## tetragonal zirconium ruthenium tin silicide Zr₂Ru₅SnSi₂ (P4/mbm), 119Sn Mössbauer parameters
r²SCAN results
δ_IS (Sn, rel. to CaSnO₃ or SnO₂): 1.30 mm/s
quadrupole splitting (QS) at the Sn site: -0.85 mm/s
EFG tensor eigenvalue V_zz for Sn: 10.2 ×10²¹ V/m²
(V_xx − V_yy)/V_zz at the Sn site: 0.00

## HgCdSnSe4 (I-4), 119Sn Mössbauer spectrum
r²SCAN+rVV10 results
δ_IS (Sn, rel. to CaSnO₃ or SnO₂): 1.61 mm/s
quadrupole splitting (QS) at the Sn site: 0.15 mm/s
EFG tensor eigenvalue V_zz for Sn: -1.76 ×10²¹ V/m²
(V_xx − V_yy)/V_zz at the Sn site: 0.00

## monoclinic indium tin selenide In₂Sn₂Se₅ (C2/m), 119Sn Mössbauer parameters
r²SCAN+rVV10 results
δ_IS (Sn, rel. to CaSnO₃ or SnO₂): 3.32 mm/s
quadrupole splitting (QS) at the Sn site: 0.63 mm/s
EFG tensor eigenvalue V_zz for Sn: -7.57 ×10²¹ V/m²
(V_xx − V_yy)/V_zz at the Sn site: 0.22

## orthorhombic magnesium tin oxide Mg₃Sn₂O₇ (Cmc2₁), 119Sn Mössbauer parameters
r²SCAN results
δ_IS (Sn, rel. to CaSnO₃ or SnO₂): 0.11 mm/s
quadrupole splitting (QS) at the Sn site: -0.38 mm/s
EFG tensor eigenvalue V_zz for Sn: 4.08 ×10²¹ V/m²
(V_xx − V_yy)/V_zz at the Sn site: 0.86